Computed values

4H-carborundum (#186), P_C-Mg_Si, 4H polytype, charge +2, C3v symmetry, atom: the defect's Mg, with 4 C and 1 P as neighbours | HSE06 at r2SCAN's lattice (remark: the ground state's spin is unsure) | Einstein frequency along the stiffest axis (all other atoms fixed): 375 1/cm